Simulation summary

amorphous Ti63Bi32Zr5 oxide | r²SCAN+rVV10 (remark: a learned potential made the glass) | mass density 5.963 g/cm^3 | E-modulus 98.0 GPa | mean cationic coordination number ⟨CN⟩ 5.84 | average nearest-neighbor bond length 2.098 angstrom | energy of formation from the elements -2.79 eV per atom
amorphous Si₀.₆Y₀.₄O₁.₀₄N₀.₅₁ | r²SCAN with HSE06's shift (remark: a learned potential made the glass) | calculated Tauc-plot optical bandgap 4.76 eV | refractive index at 633 nm 1.880
amorphous Te₅₀Si₂₀S₂₀P₁₀ | r²SCAN+rVV10 (remark: a learned potential made the glass) | mass density 4.079 g/cm^3 | E-modulus 17.6 GPa | average number of nearest neighbors per atom 2.56 | average nearest-neighbor bond length 2.447 angstrom | energy of formation from the elements -0.130 eV per atom
amorphous Ge₃₅As₁₅Sb₅Te₄₅ (at.%) | r²SCAN+rVV10 (remark: a learned potential made the glass) | mass density 5.373 g/cm^3 | E-modulus 26.6 GPa | average number of nearest neighbors per atom 2.94 | average nearest-neighbor bond length 2.655 angstrom | energy of formation from the elements 0.0675 eV per atom
amorphous Hf₀.₅₆Lu₀.₄₄O₀.₇₁N₀.₇₁ | r²SCAN with HSE06's shift (remark: a learned potential made the glass) | calculated Tauc-plot optical bandgap 3.28 eV | refractive index at 633 nm 2.402
amorphous Si45Y35B20 oxynitride with 20% N | r²SCAN with HSE06's shift (remark: a learned potential made the glass) | calculated Tauc-plot optical bandgap 5.38 eV | refractive index at 633 nm 1.781
amorphous (SiO₂)₀.₈₅₁(K₂O)₀.₁₄₉ | r²SCAN+rVV10 (remark: a learned potential made the glass) | mass density 2.267 g/cm^3 | E-modulus 42.0 GPa | mean cationic coordination number ⟨CN⟩ 4.68 | average nearest-neighbor bond length 2.088 angstrom | energy of formation from the elements -2.86 eV per atom
amorphous Si₀.₇₄B₀.₂₆O₀.₉₅N₀.₆₁ | DFT-r2SCAN (remark: a learned potential made the glass) | static relative permittivity 5.34
amorphous Ge29As24S47 | a learned potential | mass density 3.372 g/cm^3 | number density (ρ_N) 37.53 atoms/nm³ | average number of nearest neighbors per atom 2.793
amorphous As₂₃Se₇₇ (at.%) | r²SCAN+rVV10 (remark: a learned potential made the glass) | mass density 4.329 g/cm^3 | E-modulus 13.1 GPa | average number of nearest neighbors per atom 2.23 | average nearest-neighbor bond length 2.401 angstrom | energy of formation from the elements 0.0155 eV per atom
amorphous Ge₂₀Sb₅Te₂₇S₄₈ (at.%) | DFT-r2SCAN (remark: a learned potential made the glass) | static relative permittivity 13.1
amorphous Ge₄₆Te₅S₄₉ (at.%) | r²SCAN+rVV10 (remark: a learned potential made the glass) | mass density 3.669 g/cm^3 | E-modulus 30.0 GPa | average number of nearest neighbors per atom 2.89 | average nearest-neighbor bond length 2.354 angstrom | energy of formation from the elements -0.172 eV per atom
amorphous La65Ta29Hf6 oxide | r²SCAN with HSE06's shift (remark: a learned potential made the glass) | calculated Tauc-plot optical bandgap 5.09 eV | refractive index at 633 nm 2.066
amorphous Ge₂₈Te₂₂Se₅₀ (at.%) | r²SCAN+rVV10 (remark: a learned potential made the glass) | mass density 4.522 g/cm^3 | E-modulus 16.1 GPa | average number of nearest neighbors per atom 2.57 | average nearest-neighbor bond length 2.459 angstrom | energy of formation from the elements -0.121 eV per atom
amorphous Ge₃₁Te₅₀Se₁₉ (at.%) | r²SCAN+rVV10 (remark: a learned potential made the glass) | mass density 5.095 g/cm^3 | E-modulus 19.5 GPa | average number of nearest neighbors per atom 2.63 | average nearest-neighbor bond length 2.587 angstrom | energy of formation from the elements -0.0115 eV per atom
amorphous (ZrO₂)₀.₆₃(TiO₂)₀.₃₇ | r²SCAN+rVV10 (remark: a learned potential made the glass) | mass density 4.927 g/cm^3 | E-modulus 132 GPa | mean cationic coordination number ⟨CN⟩ 6.19 | average nearest-neighbor bond length 2.068 angstrom | energy of formation from the elements -3.53 eV per atom